According to ωB97M-V//ωB97X-D3(BJ), the reactant complex of the gas-phase reaction Si(CH3)3(N(CH3)2) + HOSiH2OSiH2OH → Si(CH3)3(OSiH2OSiH2OH) + HN(CH3)2 (singlet; path: proton relay through the neighboring OH; second reactant: a molecular model of a pair of neighbouring silanols; surface modeled: silica) (remark: not checked against measurements) has a ΔH(298 K) relative to separated reactants of -48.4 kJ mol⁻¹.
According to ωB97M-V//ωB97X-D3(BJ), the initial complex formed between ZnCl₂ and CH₃OH in the gas phase before protolytic cleavage to Zn(CH₃O)Cl and HCl (S = 0) (remark: not checked against measurements) has a ΔH(298 K) relative to separated reactants of -72.1 kJ mol⁻¹.
At the r2SCAN-D4//ωB97X-D3(BJ) level, the product complex for the gas-phase ligand-exchange reaction IrF₆ + SiH₂Cl₂ → IrClF₅ + SiH₂ClF (quartet spin state) (remark: not checked against measurements; strong spin-orbit coupling is left out) shows a ΔH(298 K) relative to separated reactants of -49.7 kJ mol⁻¹.
At the r2SCAN-D4//ωB97X-D3(BJ) level, the product complex for the gas-phase ligand-exchange reaction MoF₆ + AlH(CH₃)₂ → MoHF₅ + Al(CH₃)₂F (S = 0) (remark: not checked against measurements) shows a ΔH(298 K) relative to separated reactants of -178.7 kJ mol⁻¹.
At the ωB97M-V//ωB97X-D3(BJ) level, the product complex of the gas-phase reaction HCl + Si(OH)3(Si(OH)3) → SiH(OH)3 + SiCl(OH)3 (singlet; second reactant: a molecular model of an oxygen vacancy, which is an Si-Si bond; surface modeled: silica) (remark: not checked against measurements) shows a ΔH(298 K) relative to separated reactants of -167.8 kJ mol⁻¹.
According to PW6B95-D3(BJ)//ωB97X-D3(BJ), the pre-reaction complex of the gas-phase reaction Si(CH₃)₃(OCH₃) + Si(NH₂)(OSiH₃)₃ → Si(CH₃)₃(NHSi(OSiH₃)₃) + CH₃OH (singlet; second reactant: a molecular model of an amino group on oxide; surface modeled: silicon oxynitride) (remark: not checked against measurements) has a ΔH(298 K) relative to separated reactants of -32.7 kJ mol⁻¹.
At the PW6B95-D3(BJ)//ωB97X-D3(BJ) level, the gas-phase PtF₆···AlCl₃ adduct formed prior to ligand exchange to PtClF₅ and AlCl₂F (triplet multiplicity) (remark: not checked against measurements; strong spin-orbit coupling is left out) shows a ΔH(298 K) relative to separated reactants of -275.1 kJ mol⁻¹.
According to PW6B95-D3(BJ)//ωB97X-D3(BJ), the product complex of the gas-phase reaction WF6 + Si(OH)2(OSiH3)2 → W(OSi(OH)(OSiH3)2)F5 + HF (singlet; second reactant: a molecular model of a geminal silanol; surface modeled: silica) (remark: not checked against measurements) has a ΔH(298 K) relative to separated reactants of -51.3 kJ mol⁻¹.
At the r2SCAN-D4//ωB97X-D3(BJ) level, the gas-phase WCl₆···AlH₃ adduct formed prior to ligand exchange to WHCl₅ and AlH₂Cl (S = 0) (remark: not checked against measurements) shows a ΔH(298 K) relative to separated reactants of -37.0 kJ mol⁻¹.
According to PW6B95-D3(BJ)//ωB97X-D3(BJ), the gas-phase encounter complex of HF and Si(NH₂)(OSiH₃)₃ leading to NH₃ and SiF(OSiH₃)₃ (singlet; second reactant: a molecular model of an amino group on oxide; surface modeled: silicon oxynitride) (remark: not checked against measurements) has a ΔH(298 K) relative to separated reactants of -42.1 kJ mol⁻¹.
At the PW6B95-D3(BJ)//ωB97X-D3(BJ) level, the reactant complex of the gas-phase abstraction HfF4 + SiH3 → HfF3 + SiH3F (doublet) (remark: not checked against measurements; strong spin-orbit coupling is left out) shows a ΔH(298 K) relative to separated reactants of -18.6 kJ mol⁻¹.
At the r2SCAN-D4//ωB97X-D3(BJ) level, the reactant complex of the gas-phase abstraction Ni(tmeda)Cl2 + H → Ni(CH3N(CH2)CH2CH2N(CH3)CH3)Cl2 + H2 (doublet; tmeda: tetramethylethylenediamine) (remark: not checked against measurements) shows a ΔH(298 K) relative to separated reactants of -138.7 kJ mol⁻¹.
According to PBE0-D3(BJ)//ωB97X-D3(BJ), the pre-reactive complex for C₆H₅NH₂ + cyclo-(OSiH₂OSiH₂OSiH₂OSiH₂) → C₆H₅NHSiH₂OSiH₂OSiH₂OSiH₂OH (gas phase) (singlet; second reactant: a molecular model of a siloxane ring of four Si; surface modeled: silica) (remark: not checked against measurements) has a ΔH(298 K) relative to separated reactants of -29.4 kJ mol⁻¹.
At the PW6B95-D3(BJ)//ωB97X-D3(BJ) level, the product complex of the gas-phase reaction Hf(CH3O)(MeCp)2(CH3) + Si(OH)(NH2)3 → Hf(OSi(NH2)3)(CH3O)(MeCp)(CH3) + MeCpH (singlet; second reactant: a molecular model of a silanol on nitride; surface modeled: silicon nitride; MeCpH: 1-methylcyclopentadiene) (remark: not checked against measurements) shows a ΔH(298 K) relative to separated reactants of -43.7 kJ mol⁻¹.
At the PBE0-D3(BJ)//ωB97X-D3(BJ) level, an intermediate complex in the ligand exchange WF₆ + TiCl₄ → WClF₅ + TiCl₃F in the gas phase (2S+1 = 1, both reactant-side and product-side bonds present) (remark: not checked against measurements) shows a ΔH(298 K) relative to separated reactants of 56.6 kJ mol⁻¹.
According to PW6B95-D3(BJ)//ωB97X-D3(BJ), an intermediate along the PtCl₂(CO)₂ + SiH₂Cl₂ → Pt(SiHCl₂)Cl(CO)₂ + HCl silylation pathway in the gas phase (S = 0, its only reacting bonds being the original Pt–Cl and the newly formed Pt–Si) (remark: not checked against measurements) has a ΔH(298 K) relative to separated reactants of 33.3 kJ mol⁻¹.
At the ωB97M-V//ωB97X-D3(BJ) level, the reactant complex of the gas-phase insertion Ni(tmeda)Cl2 + SiH2 → Ni(SiH2Cl)(tmeda)Cl (triplet; tmeda: tetramethylethylenediamine) (remark: not checked against measurements) shows a ΔH(298 K) relative to separated reactants of -114.2 kJ mol⁻¹.
According to PW6B95-D3(BJ)//ωB97X-D3(BJ), the product complex for the gas-phase ligand-exchange reaction MoO₂F₂ + AlH₃ → MoH(O)₂F + AlH₂F (S = 0) (remark: not checked against measurements) has a ΔH(298 K) relative to separated reactants of -220.3 kJ mol⁻¹.
At the PW6B95-D3(BJ)//ωB97X-D3(BJ) level, the entrance-channel complex of the gas-phase ScBr₃ + SiH₄ → Sc(SiH₃)Br₂ + HBr silylation (S = 0) (remark: not checked against measurements) shows a ΔH(298 K) relative to separated reactants of -42.7 kJ mol⁻¹.
At the r2SCAN-D4//ωB97X-D3(BJ) level, the product complex for the gas-phase ligand-exchange reaction NbCl₅ + Al(C₂H₅)₃ → Nb(C₂H₅)Cl₄ + Al(C₂H₅)₂Cl (S = 0) (remark: not checked against measurements) shows a ΔH(298 K) relative to separated reactants of -127.5 kJ mol⁻¹.
According to ωB97M-V//ωB97X-D3(BJ), the reactant complex of the gas-phase oxidative addition RhCp(CO) + H2O → RhHCp(OH)(CO) (S = 0) (remark: not checked against measurements) has a ΔH(298 K) relative to separated reactants of -74.1 kJ mol⁻¹.
At the PW6B95-D3(BJ)//ωB97X-D3(BJ) level, the product complex for the gas-phase ligand-exchange reaction AlF₃ + AlCl₃ → AlClF₂ + AlCl₂F (S = 0) (remark: not checked against measurements) shows a ΔH(298 K) relative to separated reactants of -193.8 kJ mol⁻¹.
According to ωB97M-V//ωB97X-D3(BJ), the product complex of the gas-phase ligand exchange Pt(CH3)3Cp + AlH3 → PtH(CH3)2Cp + AlH2(CH3) (S = 0) (remark: not checked against measurements) has a ΔH(298 K) relative to separated reactants of -107.5 kJ mol⁻¹.
At the PW6B95-D3(BJ)//ωB97X-D3(BJ) level, the MoO₂Br···SiBrCl₃ product complex formed by gas-phase abstraction from MoO₂Br₂ by SiCl₃ (spin doublet) (remark: not checked against measurements) shows a ΔH(298 K) relative to separated reactants of -70.1 kJ mol⁻¹.